{"formula": "wurtzite gallium mononitride", "sg": "P63mc", "case": "gold interstitial (Au_i), charge +2, spin 1/2, about Cs symmetry, nucleus: N with 4 Ga at 1.92 to 1.95 Å, 2.91 Å from the atom with the most spin, mean of 2 alike", "xc": "hybrid DFT (HSE06)", "remark": "the sign means little, as η is near 1", "e²Qq/h (¹⁴N) [MHz]": 0.45, "asymmetry parameter η": 0.98}
{"formula": "β-Si3N4", "sg": "P63/m", "case": "interstitial Ir, charge 0, spin 1/2, about C1 symmetry, nucleus: N with 3 Si at 1.74 to 1.79 Å and 1 Ir at 2.43 Å, 2.43 Å from the atom with the most spin", "xc": "r2SCAN on HSE06 geometries", "e²Qq/h (¹⁴N) [MHz]": -1.32, "Voronoi atomic spin population ρ [electrons]": 0.134}
{"formula": "zinc-blende boron nitride", "case": "carbon-sulfur pair (C_B–S_N), charge +1, spin 1/2, about C3v symmetry, nucleus: N with 4 B at 1.53 to 1.58 Å, 4.39 Å from the atom with the most spin, mean of 3 alike", "xc": "hybrid DFT (HSE06)", "remark": "the sign means little, as η is near 1", "e²Qq/h (¹⁴N) [MHz]": 0.42, "asymmetry parameter η": 0.90}
{"formula": "wurtzite AlN", "sg": "P63mc", "case": "Mg on Al's site next to Ti on Al's site, charge -1, spin 1/2, about Cs symmetry, nucleus: N with 2 Al at 1.84 Å, 1 Ti at 1.90 Å and 1 Mg at 2.07 Å, 1.9 Å from the atom with the most spin", "xc": "r2SCAN on HSE06 geometries", "e²Qq/h (¹⁴N) [MHz]": -0.73, "Voronoi atomic spin population ρ [electrons]": -0.011}
{"formula": "sinoite (disilicon dinitride oxide)", "case": "boron-phosphorus pair (B_Si–P_Si), charge -1, spin 1/2, about C1 symmetry, nucleus: N with 1 P at 1.73 Å and 2 Si at 1.73 to 1.74 Å, 1.73 Å from the atom with the most spin", "xc": "r2SCAN on HSE06 geometries", "remark": "this charge is never the stable one", "e²Qq/h (¹⁴N) [MHz]": -2.75, "Voronoi atomic spin population ρ [electrons]": 0.072}